[r²SCAN+rVV10] amorphous SiO2 with 4.1 F per nm², ligand transfer F* + SiHCl(CH3)2 → Cl* + SiHF(CH3)2, which hands Cl to a top Si atom (originally bonded to 3 O and 1 F), 1.45 nm² cell (remark: one patch of a glass that a learned potential made): Cl-Si separation at the saddle point (bond formed in the reaction) = 2.17 Å, Si-F separation at the saddle point (bond formed in the reaction) = 2.00 Å, interatomic Si-Cl distance in the activated complex (bond cleaved by the reaction) = 2.44 Å, interatomic F-Si distance in the activated complex (bond cleaved by the reaction) = 1.83 Å, lower bound on the imaginary frequency of the transition state = 162 1/cm